DFT results

* Na(110) on ZrO2(−111) (baddeleyite structure): r2SCAN+rVV10 (remark: this method failed a lab check: a work of adhesion's change between two substrates) ideal work of separation (W<sub>sep</sub>) 0.560 J m⁻², min(W<sub>sep</sub>, 2γ_metal) 0.526 J m⁻², wetting angle θ 0 °